First-principles data

According to DFT-r2SCAN, Ga2LuAlO6 (R3) has a theoretical direct band gap of 4.498 eV.